| compound | space group | theory | shear modulus G [GPa] | tensile modulus [GPa] | Poisson's ratio (μ) | theoretical density [g/cm^3] | inverse volume compressibility [GPa] | universal anisotropy index A^U |
|---|---|---|---|---|---|---|---|---|
| Na3SbS3 | P213, No. 198 | r²SCAN | 13.0 | 33.3 | 0.28 | 2.93 | 25.1 | 0.00 |